DFT results

Q: What does r2SCAN give for LiSn2SeS3 [R-3m, No. 166]?
A: The mean Bader effective charge QB of Li is 0.89 e, the mean Bader effective charge QB of Sn is 1.48 e, the mean Bader effective charge QB of Se is -0.83 e and the mean Bader effective charge QB of S is -1.01 e.

Task: estimate the r²SCAN+rVV10 result for Pb3HgBr6 [P21/m, No. 11].
Answer: mean Bader effective charge QB of Pb 1.20 e, mean Bader effective charge QB of Hg 0.03 e and mean Bader effective charge QB of Br -0.61 e

Task: estimate the r2SCAN result for Ba2Mg3Ag [R-3m].
Answer: mean Bader effective charge QB of Ba 0.96 e, mean Bader effective charge QB of Mg -0.13 e and mean Bader effective charge QB of Ag -1.55 e

Task: estimate the r2SCAN result for ZrMoSi [I4/mmm].
Answer: mean Bader effective charge QB of Zr 1.41 e, mean Bader effective charge QB of Mo 0.08 e and mean Bader effective charge QB of Si -1.50 e

Task: estimate the r2SCAN result for Pr3UO6Cl3 [P63/m].
Answer: mean Bader effective charge QB of Pr 2.25 e, mean Bader effective charge QB of U 2.91 e, mean Bader effective charge QB of O -1.23 e and mean Bader effective charge QB of Cl -0.76 e

Task: estimate the r2SCAN result for Y2Pt4Zn3Ga [P-4m2, No. 115].
Answer: mean Bader effective charge QB of Y 1.88 e, mean Bader effective charge QB of Pt -1.27 e, mean Bader effective charge QB of Zn 0.27 e and mean Bader effective charge QB of Ga 0.50 e

Task: estimate the r2SCAN result for Zr2NiPt [Amm2, No. 38].
Answer: mean Bader effective charge QB of Zr 1.63 e, mean Bader effective charge QB of Ni -1.26 e and mean Bader effective charge QB of Pt -2.00 e

Task: estimate the r2SCAN result for RhPtAs [F-43m, No. 216].
Answer: mean Bader effective charge QB of Rh 0.00 e, mean Bader effective charge QB of Pt -0.36 e and mean Bader effective charge QB of As 0.36 e

Q: What does r2SCAN give for Ba2Pt3CuZn4 [P-4m2, No. 115]?
A: The mean Bader effective charge QB of Ba is 1.30 e, the mean Bader effective charge QB of Pt is -1.18 e, the mean Bader effective charge QB of Cu is -0.19 e and the mean Bader effective charge QB of Zn is 0.29 e.

Q: What does r2SCAN give for BaSr2WN4 [Pbca, No. 61]?
A: The mean Bader effective charge QB of Ba is 1.43 e, the mean Bader effective charge QB of Sr is 1.50 e, the mean Bader effective charge QB of W is 2.25 e and the mean Bader effective charge QB of N is -1.67 e.

Task: estimate the r2SCAN result for KAu4In2 [I4/mcm, No. 140].
Answer: mean Bader effective charge QB of K 0.77 e, mean Bader effective charge QB of Au -0.56 e and mean Bader effective charge QB of In 0.74 e

Q: What does r2SCAN give for GaZr4N2S [P-6m2, No. 187]?
A: The mean Bader effective charge QB of Ga is -1.17 e, the mean Bader effective charge QB of Zr is 1.65 e, the mean Bader effective charge QB of N is -1.99 e and the mean Bader effective charge QB of S is -1.47 e.